Calculated properties

## Rb5H3Cl2 [C2/m]
PBEsol results
Voigt–Reuss–Hill shear modulus: 8.05 GPa
Hill-averaged Young's modulus: 20.21 GPa
Hill-averaged Poisson ratio: 0.255
longitudinal acoustic velocity (polycrystalline average): 2.958 km/s
isotropic aggregate VS: 1.697 km/s